Computed values

compound & space group & method & abs. cross section per particle volume (small sphere in water, 400–700 nm) [μm²/μm³] & abs. cross section per particle volume (small sphere in water, 700–1350 nm) [μm²/μm³] \\
\hline
CaY3Te4 & Cmmm & r²SCAN+rVV10 & 15 & 27 \\
Al3Cu2Ba & Cmcm & r2SCAN & 12 & 3.8 \\
Co3Al9Si & P63/mmc & r2SCAN & 11 & 3.5 \\
AlV3Nb2 & P63/mmc & r2SCAN & 12 & 4.0 \\
BiIn7Mg4 & C2/m & r2SCAN & 5.6 & 1.6 \\
Zn4CuPtLa2 & Amm2 & r2SCAN & 16 & 5.6 \\
Sn2Ga2CaSr & P63/mmc & r2SCAN & 10 & 1.5 \\
Ga5AgCa2 & Cmcm & r2SCAN & 12 & 4.2 \\
RuNb6Ta & I4/mmm & r2SCAN & 11 & 3.2 \\
Rh2Te3 & R-3c & r2SCAN & 11 & 4.9 \\
Ga5Rh & I4/mcm & r2SCAN & 8.9 & 4.3 \\
Ni9VSc2 & P4/mmm & r2SCAN & 9.1 & 2.6 \\
InRhCoNb & F-43m & r2SCAN & 7.7 & 2.1 \\
GaInMg2 & P4/mmm & r2SCAN & 7.3 & 2.6 \\
Pd3Mg2Y2 & C2/m & r2SCAN & 27 & 5.4 \\
Al3Pt4PdLa2 & P-4m2 & r2SCAN & 19 & 5.5 \\
Ca3Cu2Sb3 & Cmcm & r2SCAN & 10 & 5.4 \\
Bi3YLa2 & P-3m1 & r²SCAN+rVV10 & 11 & 4.5 \\
Pt2La5Ge5 & C2/m & r2SCAN & 15 & 5.8 \\
Ir7Mn4Ge6 & Im-3m & r2SCAN & 9.2 & 4.7 \\
Ag6YO8Cl & Fm-3m & r2SCAN & 17 & 12 \\
In2Sr5 & Ibam & r2SCAN & 29 & 5.4 \\
Y2MgPt3Si4 & P-4m2 & r2SCAN & 17 & 9.1 \\
RhNi3B2 & C2/m & r2SCAN & 15 & 5.9 \\